compound & symmetry & functional & remark & result \\
\hline
YRh$_{2}$(110) [Fd-3m] on a MgS(100) [Fm-3m] substrate, fit 2 & - & r2SCAN+rVV10 & - & shortest distance across 2.28 Å; interface dipole 0.425 eV \\
Zr$_{2}$Mg$_{2}$N & P-3m1, trigonal & vdW-DF-cx & - & net moment 0.00 μB per atom \\
Hg$_{4}$Ti$_{2}$Hf$_{2}$MgB$_{4}$ & P-3m1, trigonal & GGA-PBEsol & - & bulk modulus 126 GPa \\
P63/mmc Ru(0001) on Fm-3m SrTe(100) & - & r2SCAN+rVV10 & this method failed a lab check: work of separation & work of separation 1.43 J/m² \\
Al$_{3}$CuNi & P3m1, trigonal & r²SCAN & - & energy of formation -0.46 eV per atom \\
W(110) [Im-3m] on a BaZrO$_{3}$(100) [Pm-3m] substrate, fit 2 & - & r2SCAN+rVV10 & - & shortest distance across 2.02 Å; interface dipole 1.90 eV \\
ZrS$_{3}$(001) [P2$_{1}$/m] on a HfS$_{3}$(001) [P2$_{1}$/m] substrate & - & r2SCAN+rVV10 & - & work of separation 0.346 J/m²; shortest distance across 3.61 Å; interface dipole 0.00788 eV \\
NaBr(100) [Fm-3m] on a CsPbBr$_{3}$(100) [Pm-3m] substrate & - & r2SCAN+rVV10 & - & work of separation 0.373 J/m²; shortest distance across 3.07 Å; interface dipole -0.177 eV \\
InCd$_{3}$NS$_{3}$ & Pmn2$_{1}$, orthorhombic & r2SCAN+rVV10 & - & volume 22.4 Å³ per atom \\
I4/mmm In(101) on P-43m Cu3NbSe4(110) & - & r2SCAN+rVV10 & - & shortest distance across 2.65 Å; interface dipole 0.0824 eV \\
NbN(10-11) [P-6m2]/MgAl$_{2}$O$_{4}$(110) [Fd-3m], fit 2 & - & r2SCAN+rVV10 with HSE06 band edges & this method failed a lab check: a barrier's change between two metals on one substrate & electron barrier 2.78 eV; hole barrier 4.49 eV \\
Th$_{3}$GeO$_{4}$ & P4/mmm, tetragonal & GGA-PBEsol & - & bulk modulus 135 GPa \\
Ge$_{2}$Si$_{2}$O$_{7}$ & C2/c, monoclinic & r²SCAN & - & energy of formation -2.28 eV per atom \\
Al$_{2}$O$_{3}$(0001) [R-3c] on a TbN(100) [Fm-3m] substrate, fit 2 & - & r2SCAN+rVV10 & - & work of separation 1.86 J/m²; shortest distance across 1.86 Å; interface dipole 0.0504 eV \\
Ti$_{4}$Y$_{2}$Ba$_{6}$O$_{17}$ & P6$_{3}$/mmc, hexagonal & r²SCAN & - & energy of formation -3.44 eV per atom \\
C2/c Pd5B2(11-1) on Pm-3m BaSnO3(110) & - & r2SCAN+rVV10 & - & shortest distance across 1.31 Å; interface dipole 0.163 eV \\
P42/mnm IrO2(100) on Fm-3m BaF2(111), fit 4 & - & r2SCAN+rVV10 with HSE06 band edges & this method failed a lab check: a barrier's change between two metals on one substrate & electron barrier 4.75 eV; hole barrier 4.08 eV \\
InAlO2 & R-3m & r²SCAN & - & volume 11.7 Å³ per atom \\
Li$_{2}$S(110) [Fm-3m]/ZnGeAs$_{2}$(101) [I-42d] stack, fit 2 & - & r2SCAN+rVV10 with HSE06 band edges & - & valence offset (film less substrate) -1.99 eV; conduction offset (film less substrate) 1.32 eV \\
Co on BeTe(001) & - & r2SCAN with HSE06 band edges & this method failed a lab check: a barrier's change between two contacts on one III–V crystal; this method failed a lab check: a barrier's change between two nitrides or other such compounds on Si or Ge & electron barrier 2.15 eV; hole barrier 0.261 eV \\
Fm-3m SrS(100) on R-3 Ba2BiSbO6(01-12) & - & r2SCAN+rVV10 & - & shortest distance across 2.46 Å \\
Cmcm InBr(010) on I4/mmm Rb2CaH4(001) & - & r2SCAN+rVV10 & - & work of separation 0.301 J/m²; shortest distance across 2.74 Å; interface dipole 1.16 eV \\
Pm-3m YZn(100) on Fm-3m NaF(100) & - & r2SCAN+rVV10 with HSE06 band edges & this method failed a lab check: a barrier's change between two metals on one substrate & electron barrier 3.07 eV; hole barrier 5.77 eV \\
Co(10-11) [P6$_{3}$/mmc] on an AlGaN$_{2}$(010) [Pmc2$_{1}$] [wurtzite (10-10)] substrate & - & r2SCAN+rVV10 & - & shortest distance across 2.09 Å; interface dipole 0.169 eV \\
F-43m ZnS(110) on Pnma La2TiO5(001) & - & r2SCAN+rVV10 & - & work of separation 1.19 J/m²; shortest distance across 1.92 Å; interface dipole 1.92 eV \\
TaC(100) [Fm-3m] on a BeO(11-20) [P6$_{3}$mc] substrate & - & r2SCAN+rVV10 & - & shortest distance across 1.97 Å; interface dipole -0.111 eV \\
MgO(100) [Fm-3m] on a GeO$_{2}$(100) [P4$_{2}$/mnm] substrate & - & r2SCAN+rVV10 & - & work of separation 0.840 J/m²; shortest distance across 1.97 Å; interface dipole -3.08 eV \\
BePtLaO & P4/nmm, tetragonal & GGA-PBEsol & - & volume 16.7 Å³ per atom \\
CaSe(100) [Fm-3m] on a ScAlN$_{2}$(110) [Pmc2$_{1}$] [wurtzite (10-10)] substrate & - & r2SCAN+rVV10 & - & work of separation 0.879 J/m²; shortest distance across 2.41 Å; interface dipole 0.628 eV \\
NaI(100) [Fm-3m]/Ag$_{2}$ZnSiS$_{4}$(010) [Pc] stack & - & r2SCAN+rVV10 with HSE06 band edges & - & valence offset (film less substrate) -0.319 eV; conduction offset (film less substrate) 1.17 eV \\
ZrSSe on HfSe2 & - & r2SCAN+rVV10 with HSE06 band edges & this method failed a lab check: barrier for holes & hole barrier from the lower sheet into the upper 0.433 eV \\
CaAg(010) [Cmcm]/LiF(100) [Fm-3m] & - & r2SCAN+rVV10 with HSE06 band edges & this method failed a lab check: a barrier's change between two metals on one substrate & electron barrier 3.74 eV; hole barrier 8.10 eV \\